| compound | symmetry | system | functional | remark | result |
|---|---|---|---|---|---|
| (001)-oriented HfPd₅Sb₂ surface | I4/mmm | - | r²SCAN | - | surface energy 0.1 J m⁻² |
| ScAl | Pm3̄m | neutral Sc vacancy (V(Sc)) | GGA-PBEsol | - | change in net magnetic moment per vacancy -0.89 Bohr magnetons |
| LaYbAsTe | P4/mmm | - | r2SCAN+rVV10 | - | density ρ 7.15 g cm⁻³; decomposition energy (negative if stable) 53 meV atom⁻¹; cohesive energy per atom 4.80 eV/atom; N(E_F) 0.71 per eV per atom |
| Pd₂Sc₂₃Ga₇O₄₈ | P1 | - | HSE | - | theoretical band gap with SOC 1.99 eV; density ρ 4.55 g cm⁻³; decomposition energy (negative if stable) 37 meV atom⁻¹ |
| TbIr₂P | P2₁/c | spin polarisation off | r²SCAN | 4f levels left out | theoretical band gap E_g 0.0 eV |
| La₄Bi₃Te | Cmmm | - | r2SCAN+rVV10 | - | theoretical band gap E_g 0.0 eV |
| BiAsO₃ | P2₁/c | - | r2SCAN+rVV10 | - | enthalpy of formation -1.4 eV/atom |
| Ag₂CuPS₄ | P4̄2m | - | HSE | - | enthalpy of formation -0.3 eV/atom |
| Sr₃PbTeSe₃ | Pm3̄m | - | r2SCAN+rVV10 | - | bulk modulus 45 GPa |
| (001)-oriented La₂Hf₂O₇ surface | P2₁ | against: InP | HSE06, as a correction to r2SCAN | - | IP_HSE06 6.69 eV; HSE06 electron affinity 0.81 eV |
| KTi12Sn2Bi4Sb8 | P6/mmm | - | r²SCAN | - | enthalpy of formation -0.4 eV/atom |
| Ni2Pt | C2/m | - | r²SCAN | - | cell volume per atom 12 A^3/atom |